DFT results

ScAl2Si2(0001) surface (space group P-3m1), film thickness 12.3 Å / rev-vdW-DF2 / work function 4.21 eV
MnFe2Co, (11-20) film, about 7 Å thick, with Pd for the outermost Mn / DFT (PBEsol) (remark: doubtful) / work function 4.42 eV
UReB4(010) surface (space group Cmmm), film thickness 13.9 Å / r2SCAN meta-GGA / work function 3.09 eV
TaAu5(110) surface (space group C2/m), film thickness 8.3 Å / r2SCAN+D3(BJ)-ATM / work function 4.98 eV
Pd8Si2P(110) surface (space group C2/m), film thickness 3.9 Å / r2SCAN meta-GGA / work function 4.54 eV
PtGaSi, (101) slab, thickness ≈ 10 Å, indices referred to the ordered cell / r2SCAN meta-GGA / work function 4.87 eV
Ba2PdAu6Si(10-10) surface (space group R-3m), film thickness 7.6 Å / HSE06 hybrid DFT / work function 4.05 eV
LaIrAl (space group Pnma), (010) surface, 6.4 Å film / r2SCAN meta-GGA / work function 3.17 eV